Computed values

- AuAlTe2 (space group R3m): PBEsol formation energy -0.17 eV per atom
- LaSc₂BiO₆ (space group Pmm2): LDA (remark: doubtful: it includes the strain energy of another functional's geometry) formation energy -3.21 eV per atom
- LaAlO₃ (space group I4/mcm): MACE-MPA-0 (machine-learned potential) formation energy -3.46 eV per atom; vs experiment: LaAlO3 (perovskite, R-3c): formation enthalpy = -1801.6 kJ/mol (298 K)
- YScCl₆ (space group R3), nanosheet, layer number N = 1: PBE (remark: doubtful: it includes the strain energy of another functional's geometry) formation energy -2.28 eV per atom